DFT results

HSE06+D3 run on LuHAt₂ [P6₃/mmc, hexagonal], at 1 GPa finished: lowest ω_opt(Γ) (< 0 if imaginary) = 14.13 cm⁻¹
r²SCAN run on Ag2InGaO4 [Pnnm] finished: lowest ω_opt(Γ) (< 0 if imaginary) = 28.18 cm⁻¹
MACE-MPA-0 (machine-learned potential) run on WMnAl [I4mm, tetragonal], on the lattice of CrMnAl finished: lowest ω_opt(Γ) (< 0 if imaginary) = 209.4 cm⁻¹
LDA run on SnMgTe2 [P3m1] finished: lowest ω_opt(Γ) (< 0 if imaginary) = 20.99 cm⁻¹
PBEsol run on MoWTi₂Si₄ [Pmm2, orthorhombic] finished: lowest ω_opt(Γ) (< 0 if imaginary) = 58.83 cm⁻¹
SevenNet-0 (machine-learned potential) run on CuGeF₆ [P1̄, triclinic], -1.5% biaxial strain in the (001) plane, other dimensions held finished: lowest ω_opt(Γ) (< 0 if imaginary) = 87.77 cm⁻¹
rVV10 run on HfPt2S6 [R-3] finished: lowest ω_opt(Γ) (< 0 if imaginary) = -38.43 cm⁻¹
PBEsol run on MgSn2S3 [Immm] finished: lowest ω_opt(Γ) (< 0 if imaginary) = 44.12 cm⁻¹
rVV10 run on CdI2-type SiS2 [P-3m1], -0.5% uniaxial strain along [11-20] finished: lowest ω_opt(Γ) (< 0 if imaginary) = 221.3 cm⁻¹
r²SCAN run on ZrPd₂Zn₃ [P4mm, tetragonal], on the lattice of TiPd2Zn3 finished: lowest ω_opt(Γ) (< 0 if imaginary) = 88.23 cm⁻¹
SevenNet-l3i5+D3(BJ) (machine-learned potential) run on TiSb₂O₆F₂ [P3̄, trigonal] finished: lowest ω_opt(Γ) (< 0 if imaginary) = 72.79 cm⁻¹
PBEsol run on Li₂Tl₂STe₃ [C2, monoclinic], +0.5% biaxial strain in the (001) plane finished: lowest ω_opt(Γ) (< 0 if imaginary) = 36.18 cm⁻¹
PBEsol run on K₂SrSnS₄ [I4̄2m, tetragonal], -3% biaxial strain in the (001) plane finished: lowest ω_opt(Γ) (< 0 if imaginary) = 74.24 cm⁻¹, one-third of the trace of the high-frequency dielectric tensor = 5.029, direction-averaged n(0) = 2.243, ne − no = 0.076
r²SCAN run on Au₂AgPdIn₂ [C2, monoclinic] (remark: doubtful: the cells may differ in a second way, such as a distortion that only some of them made, so their differences needn't come from the stated change) finished: lowest ω_opt(Γ) (< 0 if imaginary) = 40.04 cm⁻¹
rVV10 run on β-GaS [P6₃/mmc, hexagonal], +1% uniaxial strain along [11-20] finished: lowest ω_opt(Γ) (< 0 if imaginary) = 24.07 cm⁻¹
PBEsol run on LiGaSe₂ [P3m1, trigonal] finished: lowest ω_opt(Γ) (< 0 if imaginary) = 48.17 cm⁻¹
r²SCAN run on Sc₂SnSiO₇ [Cm, monoclinic], on the lattice of Sc2SnGeO7 finished: lowest ω_opt(Γ) (< 0 if imaginary) = 78.59 cm⁻¹, one-third of the trace of the high-frequency dielectric tensor = 3.483, direction-averaged n(0) = 1.866
r²SCAN run on Y₂SiS [P4/mmm, tetragonal] finished: lowest ω_opt(Γ) (< 0 if imaginary) = 111.6 cm⁻¹
rVV10 run on AuPS₂ [Pm, monoclinic], +1% biaxial strain in the (100) plane finished: lowest ω_opt(Γ) (< 0 if imaginary) = 86.98 cm⁻¹
PET-OMat-S (machine-learned potential) run on In₃Al₂N₄As [R3m, rhombohedral] finished: lowest ω_opt(Γ) (< 0 if imaginary) = 44.55 cm⁻¹
PBEsol run on CsY₂TlSe₄ [P6̄m2, hexagonal], +0.5% uniaxial strain along [0001] finished: lowest ω_opt(Γ) (< 0 if imaginary) = 36.79 cm⁻¹, one-third of the trace of the high-frequency dielectric tensor = 6.984, direction-averaged n(0) = 2.643, ne − no = -0.085
HSE06 run on Ag₂Au [I4/mmm, tetragonal], +3% biaxial strain in the (001) plane, other dimensions held finished: lowest ω_opt(Γ) (< 0 if imaginary) = 69.35 cm⁻¹
vdW-DF-C09 run on BaCuSn [P63/mmc] finished: lowest ω_opt(Γ) (< 0 if imaginary) = 42.11 cm⁻¹
r²SCAN run on Ca₂HfZrSb₄ [P2/m, monoclinic] finished: lowest ω_opt(Γ) (< 0 if imaginary) = 61.04 cm⁻¹
PET-MAD-S 1.6 (machine-learned potential) run on Nb₄WMo₃ [P4/mmm, tetragonal] finished: lowest ω_opt(Γ) (< 0 if imaginary) = 56.02 cm⁻¹
r²SCAN run on MgCdSc₈Zr₂ [I4/mmm, tetragonal] finished: lowest ω_opt(Γ) (< 0 if imaginary) = 71.98 cm⁻¹
r²SCAN run on K₃RbGe₂As₄ [Cm, monoclinic] finished: lowest ω_opt(Γ) (< 0 if imaginary) = 59.63 cm⁻¹
PBEsol run on Cu2HgBrCl2I [P1] finished: lowest ω_opt(Γ) (< 0 if imaginary) = 29.07 cm⁻¹
PET-OMAD-S (machine-learned potential) run on BeAg₂GeS₄ [I4̄2m, tetragonal] finished: lowest ω_opt(Γ) (< 0 if imaginary) = 60.38 cm⁻¹
r²SCAN run on TiMo2SiC4 [P3m1] finished: lowest ω_opt(Γ) (< 0 if imaginary) = 114.2 cm⁻¹
MACE-MPA-0 (machine-learned potential) run on YTiN [P4/nmm, tetragonal] finished: lowest ω_opt(Γ) (< 0 if imaginary) = 140.1 cm⁻¹
PBEsol run on ZnGa₂PbN₄ [Pmm2, orthorhombic] finished: lowest ω_opt(Γ) (< 0 if imaginary) = 89.06 cm⁻¹, lattice thermal conductivity at 300 K, averaged over x, y and z = 36.06 W m-1 K-1, κl,avg (300 K, no isotope scattering) = 39.27 W m-1 K-1